At the HSE06 with independent particles level, RbZnScTe$_{3}$ (rubidium zinc scandium telluride) [#63] shows an electronic permittivity by independent particles on HSE06's bands of 6.84 and an absorption coefficient at 248 nm on HSE06's bands of 70.93 per μm.
According to HSE06 with independent particles, BaMnPF [#129] has an electronic permittivity by independent particles on HSE06's bands of 6.00 and an absorption coefficient at 193 nm on HSE06's bands of 76.37 per μm.
According to HSE06 with independent particles, Ca3MgTe4 [Cmmm] has an electronic permittivity by independent particles on HSE06's bands of 6.18 and an absorption coefficient at 248 nm on HSE06's bands of 84.42 per μm.
According to HSE06 with independent particles, Cu$_{2}$SiTe$_{2}$Se [#36] has an electronic permittivity by independent particles on HSE06's bands of 9.41 and an absorption coefficient at 248 nm on HSE06's bands of 85.50 per μm.
At the HSE06 with independent particles level, Ca$_{3}$SnSe$_{4}$ (calcium tin selenide) [#123] shows an electronic permittivity by independent particles on HSE06's bands of 9.39 and an absorption coefficient at 193 nm on HSE06's bands of 100.02 per μm.